First-principles data

ScMnCo₄Al₂ [P4/mmm], (111) face; DFT (PBEsol); work function φ: 4.23 eV